Computed values

crystal; space group; theory; energy above hull [meV/atom]; cohesive energy [eV/atom]; density [g/cm³]; formation energy with spin-orbit coupling [eV/atom]
SrAg2HfF8; Pmmm; r²SCAN; 74; 4.85; 6.03; -3.100